Calculations on a surface Hf atom (bonded to 5 F and O, and to N of the adsorbate; 1.7 Å below the adsorbate-free surface's top heavy atom) beside intact adsorbed N2H4 on amorphous HfO2 with 6.7 F per nm² (coverage 0.84 per nm²) with r2SCAN on r2SCAN+rVV10 geometries (remark: one small patch, and a learned potential made the glass; the surface is metastable, as it has a lower form; a bond of the surface opens) yield a ground-state QTAIM charge of Hf of 2.73 e and a q_Bader(Hf) with the core hole (hole charge included) of 2.92 e.